With DFT-PBEsol, we obtain for monoclinic Co6Fe2Pd (space group C2/m, no. 12) an average distance from Co to its 12 nearest neighbors of 2.499 Å.
With DFT-r2SCAN, we obtain for orthorhombic AlCo5Nb2 (space group C222, no. 21) an average distance from Co to its 12 nearest neighbors of 2.621 Å.
Calculations on orthorhombic CoMn2Ta2V (space group Cmcm, no. 63) with DFT-r2SCAN yield an average distance from Co to its 12 nearest neighbors of 2.624 Å.
With DFT-r2SCAN, we obtain for monoclinic CoFeNi2 (space group Pm, no. 6) an average distance from Co to its 12 nearest neighbors of 2.498 Å.
Calculations on triclinic Co3NiPt4 (space group P1, no. 1) with DFT-PBEsol yield an average distance from Co to its 12 nearest neighbors of 2.624 Å.
Calculations on monoclinic CoFe4Ni4Pd5 (space group Pm, no. 6) with DFT-PBEsol yield an average distance from Co to its 12 nearest neighbors of 2.615 Å and an average distance from Pd to its 12 nearest neighbors of 2.635 Å.